Simulation summary

formula & functional & result \\
\hline
a Σ7(123) grain boundary in Cu with S in hole 3 and C for its tight atom, in a 2-fold cell & r2SCAN (our DFT code, on a learned potential's structure, mesh ang: 32) & ΔE$_{seg}$ per defect -0.64 eV; GB energy 0.52 J m-2 \\
S-doped Σ = 13 (510) boundary in copper with the dopant replacing the host atom at the compressed site and the expanded site vacant & r2SCAN meta-GGA & ΔE$_{seg}$ per defect -0.44 eV; grain boundary expansion 1.13 Å; grain boundary specific resistivity 0.532 fΩ m² \\
Σ9(114) boundary in tungsten with carbon segregated to interstitial site 1 & r2SCAN meta-GGA & ΔE$_{seg}$ per defect -2.97 eV; GB energy 0.38 J m-2; grain boundary expansion 0.417 Å \\
Σ13(510) W grain boundary with Si at interstitial site 3 & r2SCAN (VASP, on a learned potential's structure, cutoff ev: 450, mesh ang: 32, semicore: True) & ΔE$_{seg}$ per defect 0.0600 eV; GB energy 2.51 J m-2 \\
O-decorated (11$\bar{2}$1) grain boundary of Ru (interstitial site no. 1) & r2SCAN meta-GGA & ΔE$_{seg}$ per defect -0.91 eV; GB energy 0.33 J m-2; grain boundary expansion 0.442 Å; grain boundary specific resistivity 0.764 fΩ m² \\
Ru (10$\bar{1}$1) GB + 2 C (interstitial, sites 1 and 2) & r2SCAN (VASP, on a learned potential's structure, cutoff ev: 450, mesh ang: 32, semicore: True) & ΔE$_{seg}$ per defect -0.48 eV \\
W Σ3(112) GB with interstitial H (site 3) and substitutional Si (small-volume site) & r2SCAN (VASP, on a learned potential's structure, cutoff ev: 450, mesh ang: 32, semicore: True) & ΔE$_{seg}$ per defect -0.0500 eV; GB energy 0.71 J m-2 \\
a Σ19(116) grain boundary in Cu with C in hole 1 and C for its roomy atom & r2SCAN meta-GGA & ΔE$_{seg}$ per defect -1.45 eV; GB energy -0.38 J m-2; grain boundary expansion 0.603 Å; grain boundary specific resistivity 0.386 fΩ m² \\
Σ9(114) boundary in copper with oxygen segregated to interstitial site 1 & r2SCAN (our DFT code, on a learned potential's structure, mesh ang: 32) & ΔE$_{seg}$ per defect -0.75 eV; GB energy 0.27 J m-2 \\
a Σ3(111) grain boundary in Mo with C in hole 2, in a 2-fold cell & r2SCAN meta-GGA & ΔE$_{seg}$ per defect -2.28 eV; GB energy 1.00 J m-2; grain boundary expansion 0.387 Å \\
a (10-15) grain boundary in Ru with C in hole 3 and O for its tight atom & r2SCAN meta-GGA & ΔE$_{seg}$ per defect -1.54 eV; grain boundary expansion 0.630 Å \\
a Σ13(510) grain boundary in Mo with S in hole 1 and S in hole 2 & LDA (VASP, on a learned potential's structure) & ΔE$_{seg}$ per defect -2.22 eV \\
Σ3(111) molybdenum grain boundary modeled in a 2-fold supercell with an interstitial oxygen impurity at site 1 & r2SCAN meta-GGA & ΔE$_{seg}$ per defect -2.65 eV; GB energy 0.83 J m-2; grain boundary expansion 0.395 Å; grain boundary specific resistivity 0.77 fΩ m² \\
Σ27(115) iridium grain boundary (second variant) with hydrogen replacing the host atom at the small-volume site & PET-MAD (a learned potential, grain ang: 16, relaxed ang: 12) & ΔE$_{seg}$ per defect -0.38 eV; GB energy 1.18 J m-2; grain boundary expansion 0.477 Å \\
a Σ19(331) grain boundary in Rh with S in hole 1 and N for its roomy atom & r2SCAN meta-GGA & ΔE$_{seg}$ per defect -0.97 eV; GB energy -0.72 J m-2; grain boundary expansion 1.60 Å; grain boundary specific resistivity 0.689 fΩ m² \\
Σ = 5 (310) boundary in rhodium containing carbon in interstitial void 1 & r2SCAN meta-GGA & ΔE$_{seg}$ per defect -0.68 eV; GB energy 1.01 J m-2; grain boundary expansion 0.550 Å; grain boundary specific resistivity 0.516 fΩ m² \\